Computed values

Crystal; Case; Functional; Remark; ΔEB(Zn 1s, initial state) with respect to the pristine-film Zn average [eV]; Initial-state zinc 1s core-electron binding energy minus that of the same atom without the defect [eV]
amorphous Ga-Zn oxide (Ga:Zn = 1:5); "Zn atom (bonded to 3 O and 1 H; to 4 O without the defect; 1.74 Å from the defect) at an O vacancy holding two H (charge +2; as one H on metal and a hydroxyl; the missing O was bonded to 4 Zn; nearest metals Zn at 1.9 Å, Zn at 2.0 Å, Zn at 2.4 Å, Zn at 2.7 Å and Zn at 3.5 Å)"; r2SCAN; "not checked against measurements; a learned potential made the glass; without the cell's charged background, about 0.2 eV higher per unit of positive charge; with the core hole its sign may differ"; 0.77; 1.07
a-In-Zn-O (cation ratio In:Zn = 2:1); "Zn atom (bonded to 5 O; 3.69 Å from the defect) at interstitial H (charge -1; as H on metal; nearest metals Zn at 1.7 Å, In at 2.1 Å, In at 2.2 Å, In at 3.0 Å and In at 3.0 Å)"; r2SCAN; "not checked against measurements; a learned potential made the glass; usually not the lowest form at this charge; without the cell's charged background, about 0.2 eV higher per unit of positive charge; with the core hole its sign may differ"; -0.26; 0.01
a-InGaZnO (In:Ga:Zn = 2:1:3); "Zn atom (bonded to 4 O and 1 H; to 5 O without the defect; 2.17 Å from the defect) at interstitial H (charge -1; as H on metal; nearest metals Zn at 1.9 Å, In at 1.9 Å, Zn at 2.1 Å, Zn at 2.2 Å and In at 3.4 Å)"; r2SCAN; "not checked against measurements; a learned potential made the glass; usually not the lowest form at this charge; includes a lasting rearrangement of the glass; without the cell's charged background, about 0.2 eV higher per unit of positive charge; with the core hole its sign may differ"; -0.14; 0.10
a-Ga-Zn-O (cation ratio Ga:Zn = 1:2); "Zn atom (neighbours O at 1.96, 2.01 and 2.05 Å; H at 1.70 Å; nearest metal Zn at 2.90 Å; 1.7 Å from the defect) at an O vacancy holding two H (charge 0; as two H on metals; the missing O was bonded to 4 Zn; nearest metals Zn at 1.6 Å, Zn at 1.8 Å, Zn at 2.3 Å, Zn at 2.6 Å and Zn at 3.4 Å)"; r2SCAN; "not checked against measurements; a learned potential made the glass; with the core hole its sign may differ"; 0.61; 0.55
a-In-Zn-O (cation ratio In:Zn = 1:3); "Zn atom (bonded to 3 O; to 4 O without the defect; 1.87 Å from the defect) at an O vacancy (charge 0; the missing O was bonded to 4 Zn; nearest metals Zn at 1.6 Å, Zn at 1.8 Å, Zn at 1.9 Å, Zn at 2.1 Å and Zn at 3.5 Å)"; r2SCAN; "not checked against measurements; a learned potential made the glass; with the core hole its sign may differ"; 0.78; 0.80